Calculated properties

Zn<sub>6</sub>S<sub>3</sub>Se<sub>2</sub>Te (P3m1, trigonal), neutral Zn vacancy (site 6 of 6), 36-atom supercell, referenced to the pure elements; DFT (PBEsol); E<sub>f</sub>: 3.3 eV
WTi<sub>5</sub>C<sub>4</sub>Si<sub>2</sub> (P3m1, trigonal), neutral Ti vacancy (site 3 of 5), 48-atom supercell, referenced to the pure elements; DFT (PBEsol); E<sub>f</sub>: 5.9 eV
HfTiSe4 (Imma), neutral F interstitial, 24-atom cell, from the pure elements; r2SCAN meta-GGA; E<sub>f</sub>: -0.2 eV
perovskite CaFeO<sub>3</sub> (Pnma, orthorhombic), neutral O vacancy (4-fold site), 40-atom supercell, referenced to the pure elements; r2SCAN meta-GGA; E<sub>f</sub>: 1.8 eV
Y<sub>4</sub>Rh<sub>3</sub>Pd (P4/mmm, tetragonal), neutral Rh-on-Pd antisite, 32-atom supercell, referenced to the pure elements; optB88-vdW (remark: doubtful: it includes the strain energy of another functional's geometry); E<sub>f</sub>: 0.1 eV
La<sub>2</sub>NbIr<sub>4</sub>Ge<sub>3</sub> (P-4m2, tetragonal), neutral La vacancy, 30-atom supercell, referenced to the pure elements; N12 (remark: doubtful: it includes the strain energy of another functional's geometry); E<sub>f</sub>: 4.9 eV
Nb<sub>3</sub>WS<sub>8</sub> (Cm, monoclinic), neutral B interstitial defect, 36-atom supercell, referenced to the pure elements; vdW-DF (remark: doubtful: it includes the strain energy of another functional's geometry); E<sub>f</sub>: 0.5 eV
Ir<sub>7</sub>Rh (Fm-3m, cubic), neutral Ir vacancy (next to 12 Ir), Rh-rich case, periodic cell with 32 atoms; HSE06 hybrid DFT (remark: doubtful: it includes the strain energy of another functional's geometry); E<sub>f</sub>: 2.3 eV
TaNb<sub>12</sub>Sb<sub>3</sub> (Pmmm, orthorhombic), neutral Sb-on-Nb antisite (site 2 of 5), 32-atom supercell, referenced to the pure elements; HSE06 hybrid DFT (remark: doubtful: it includes the strain energy of another functional's geometry); E<sub>f</sub>: 1.9 eV
Sn2GeSi (Ama2), neutral Ge interstitial, 32-atom cell, from the pure elements; MACE-MPA-0 (machine-learned potential); E<sub>f</sub>: 1.5 eV
Sr<sub>2</sub>AlBiO<sub>6</sub> (P2<sub>1</sub>/c, monoclinic), neutral O vacancy (site 2 of 3), 40-atom supercell, referenced to the pure elements; r2SCAN+D3(BJ)-ATM (remark: doubtful: it includes the strain energy of another functional's geometry); E<sub>f</sub>: 2.2 eV
ordered Sn<sub>0.375</sub>Si<sub>0.625</sub> (P3m1, trigonal), neutral Sn vacancy (next to 4 Sn), Sn-rich case, periodic cell with 32 atoms; PET-OMAD-S (machine-learned potential); E<sub>f</sub>: -0.3 eV
InAl<sub>4</sub>AsSb<sub>4</sub> (R3m, rhombohedral), neutral Al-on-As antisite, 70-atom supercell, referenced to the pure elements; DFT-LDA (remark: doubtful: it includes the strain energy of another functional's geometry); E<sub>f</sub>: 2.5 eV
Li<sub>3</sub>HTeO<sub>4</sub> (P2<sub>1</sub>/m, monoclinic), neutral Li-on-Te antisite, 36-atom supercell, referenced to the pure elements; r2SCAN+D3(BJ); E<sub>f</sub>: 5.1 eV
SrPdRhGe2 (P4/nmm), neutral Rh vacancy, 30-atom cell, from the pure elements; vdW-DF3-opt2 (remark: doubtful: it includes the strain energy of another functional's geometry); E<sub>f</sub>: 2.1 eV
SrFeRhAs<sub>2</sub> (I-4m2, tetragonal), neutral Sr vacancy, 25-atom supercell, referenced to the pure elements; HSE06 hybrid DFT (remark: doubtful: it includes the strain energy of another functional's geometry); E<sub>f</sub>: 2.7 eV